First-principles data

BeCd<sub>4</sub>S<sub>4</sub>Se (R3m) by PBEsol => atomic volume 23 Å³/atom
Hg<sub>2</sub>Zn<sub>2</sub>STe<sub>3</sub> (Pm), at 4 GPa by HSEsol => calculated bandgap energy 0.2 eV